| formula | theory | remark | energy change on segregation from the lowest-energy site in bulk Rh (negative if energetically favourable) [eV] |
|---|---|---|---|
| migration of O along a Σ3 [1-10](112) symmetric tilt grain boundary in fcc-Rh | r²SCAN | this method missed its lab check | -0.99 |